{"formula": "bare (110) face of molybdenum", "case": "tricarbonyl(trimethylenemethane)ruthenium adsorbed on a full inhibitor layer of pyridine (bound by pyridine → C5H4N* + ½ H2; 4.6 per nm²), less one molecule per cell,, 1.54 nm² cell", "xc": "r²SCAN+rVV10", "nearest molecule-to-inhibitor C-C distance [Å]": 3.06, "h(Ru) of the precursor above the uppermost heavy atom of the unperturbed layer [Å]": 3.0, "Bader charge of the adsorbate [e]": -0.03}